DFT results

We ran r2SCAN molecular dynamics on the recoil ejection of Hf from the surface of fluorinated monoclinic HfO2(001), with 7.6 bridging F per nm² (kick 25° from the outward normal at a random open azimuth to the Hf atom, which has 4 Hf-O and 2 Hf-F bonds to the surface and lies 1.13 Å below the highest atom, 1.06 nm² cell at 0 K, one trajectory after a recoil of 30.67 eV, the departing fragment being the kicked atoms with any ligands that hung on them, less any that have broken away) (remark: may be off, as the trajectory didn't conserve energy well) and found that its normal kinetic energy of the departing fragment at 10.81 fs is 23.27 eV, its normal kinetic energy of the departing fragment at 20.74 fs is 21.15 eV, its normal kinetic energy of the departing fragment at 31.24 fs is 18.31 eV, its normal kinetic energy of the departing fragment at 42.74 fs is 14.49 eV, its normal kinetic energy of the departing fragment at 57.71 fs is 10.55 eV and its normal kinetic energy of the departing fragment at 72.68 fs is 6.80 eV.

We ran r2SCAN+rVV10 on the etch step (*O)Si(CH3)3 + HF(g) + NH3(g) → (*O)SiF(CH3)2 + CH4(g) + NH3(g) (HF replacing CH3, with NH3 as the proton's relay) on α-cristobalite SiO2(101) with 2.4 OSiMe3 and 2.4 OH per nm² (1.63 nm² cell) (remark: not checked against measurements; a proton is already shared or passed in the adsorbed state) and found that its initial-state coadsorption energy E_coads for both molecules (negative values indicate binding) is -1.56 eV.